Computed values

[PBE0-D3(BJ)] gas-phase reaction In(tfac) → In + tfac, tfac: trifluoroacetylacetonato: r_min(In–O), leaving ligand, reactant = 2.259 angstrom, longest In-O(leaving ligand) distance in the reactant geometry = 2.265 angstrom, total bond order to the leaving ligand (Wiberg-Mayer analysis) = 0.80, net charge on the dissociating ligand in the undissociated reactant from Bader analysis = -0.79 e, vertical bond dissociation energy, electronic energy only = 452 kJ mol⁻¹
[PBE0-D3(BJ)] gas-phase reaction In(mmp)3 → In(mmp)2 + mmp, mmp: 1-methoxy-2-methyl-2-propoxo: r_min(In–O), leaving ligand, reactant = 2.019 angstrom, longest In-O(leaving ligand) distance in the reactant geometry = 2.504 angstrom, total bond order to the leaving ligand (Wiberg-Mayer analysis) = 0.83, net charge on the dissociating ligand in the undissociated reactant from Bader analysis = -0.65 e, vertical bond dissociation energy, electronic energy only = 363 kJ mol⁻¹